Simulation summary

formula; symmetry; case; method; remark; result
alpha-cristobalite SiO2; -; -; DFT-r2SCAN; signs depend on the cell's orientation; linear electrooptic coefficient r41 (ionic term) 0.04 pm/V
SrCaZnSbP; Cmc21; holes; r2SCAN+SOC; The undoped crystal's own electrons and holes change the coefficient by 10 μV/K or more up to 10¹⁸ per cm³ at 600 K and up to 10¹⁹ at 900 K, and the second set's often at heavier doping and lower temperature too. Those values hang on the gap, and on giving electrons and holes the same relaxation time. r2SCAN usually makes a gap too narrow. HSE06 gives these bands a gap of 0.61 eV; "thermopower at 900 K for a doping level of 1e+18 cm⁻³ 120 μV K⁻¹; thermopower at 900 K for a doping level of 1e+19 cm⁻³ 202 μV K⁻¹; thermopower at 900 K for a doping level of 1e+20 cm⁻³ 134 μV K⁻¹"
Sr2O(SO4); C2/m; -; DFT-r2SCAN; "has imaginary modes; without LO-TO splitting"; top zone-centre optical mode 1155 cm-1
Tl2TeI2Cl4; I4/m; -; r2SCAN+rVV10; -; "mean on-site force constant Φii of Tl 17 N/m; mean on-site force constant Φii of Te 177 N/m; mean on-site force constant Φii of I 47 N/m; mean on-site force constant Φii of Cl 49 N/m"
Pd6AlSe2; I4mm; -; DFT-r2SCAN; -; "ΔSC 0.11 meV; London length λL 83 nm; superconducting coherence length 470 nm; Sommerfeld constant γ including the electron-phonon factor (1 + λ) 13 mJ/(K² mol of formula units); D(EF) including both spins 0.42 per eV per atom; intraband plasma frequency Ωp 2.9 eV"
SrMnOSe; P21/m; 300 K; DFT-r2SCAN; -; "median heat-carrier MFP 18 nm; median phonon group velocity (heat-carrying modes) 1.9 km s⁻¹; median phonon lifetime (heat-carrying modes) 8.2 ps"
TlBr2; Pnna; holes; r2SCAN+SOC; -; "maximum S²σ/τ at 300 K 6.8 ×10¹⁰ W/(m K² s); maximum S²σ/τ at 600 K 7.4 ×10¹⁰ W/(m K² s); maximum S²σ/τ at 900 K 6.9 ×10¹⁰ W/(m K² s)"
LaBiO2Se; P21/m; 300 K; DFT-r2SCAN; -; "wavenumber below which vibrational modes carry 50% of the heat current 42 cm-1; wavenumber below which vibrational modes carry 90% of the heat current 279 cm-1"
B20 RhGe; P213; holes; HSE06+SOC; -; "thermopower at 900 K for a doping level of 1e+18 cm⁻³ 32 μV K⁻¹; thermopower at 900 K for a doping level of 1e+19 cm⁻³ 32 μV K⁻¹; thermopower at 900 K for a doping level of 1e+20 cm⁻³ 37 μV K⁻¹; thermopower at 900 K for a doping level of 1e+21 cm⁻³ 65 μV K⁻¹"
Ag2ZnSnS4; I-42m; -; HSE06+SOC; -; "σa/τ (undoped, 900 K) 0.0018 ×10¹⁸ per Ω m s; σcc/τ at zero doping and T = 900 K 0.0015 ×10¹⁸ per Ω m s"
Ga2TeSe4; I4/m; -; r2SCAN+rVV10; -; "per-axis rms displacement of Ga atoms from equilibrium at 0 K 0.045 Å; per-axis rms displacement of Te atoms from equilibrium at 0 K 0.041 Å; per-axis rms displacement of Se atoms from equilibrium at 0 K 0.044 Å"
KNaTiO3; C2/c; electrons; HSE06+SOC; The electrons are so heavy that they may hop rather than move in bands, which the calculation assumes; "thermopower at 300 K for a doping level of 1e+18 cm⁻³ -705 μV K⁻¹; thermopower at 300 K for a doping level of 1e+19 cm⁻³ -507 μV K⁻¹; thermopower at 300 K for a doping level of 1e+20 cm⁻³ -312 μV K⁻¹; thermopower at 300 K for a doping level of 1e+21 cm⁻³ -138 μV K⁻¹"
SnGeTe3; P-31m; -; r2SCAN+rVV10; -; "per-axis rms displacement of Sn atoms from equilibrium at 0 K 0.045 Å; per-axis rms displacement of Ge atoms from equilibrium at 0 K 0.044 Å; per-axis rms displacement of Te atoms from equilibrium at 0 K 0.044 Å"
Li2SiO3; Cmc21; holes; r2SCAN+SOC; -; "thermopower at 300 K for a doping level of 1e+18 cm⁻³ 695 μV K⁻¹; thermopower at 300 K for a doping level of 1e+19 cm⁻³ 497 μV K⁻¹; thermopower at 300 K for a doping level of 1e+20 cm⁻³ 301 μV K⁻¹; thermopower at 300 K for a doping level of 1e+21 cm⁻³ 128 μV K⁻¹"
AgAlGeTe4; I-4; -; r2SCAN+rVV10 and r2SCAN; -; 16 component of the elastic stiffness tensor in Voigt notation -0.4 GPa
Ti2GeSi3; Pmmn; -; DFT-r2SCAN; -; "αV/3 at 300 K 9.6 ppm/°C; average linear thermal expansion coefficient between 300 and 1000 K 10.7 ppm/°C; mean linear CTE at 300 K (full QHA) 10.0 ppm/°C; thermodynamic Gruneisen parameter (300 K) 1.41; isochoric temperature derivative of pressure at 300 K 3.5 MPa/K; ZPE-induced relative change in equilibrium volume 0.64 % of volume"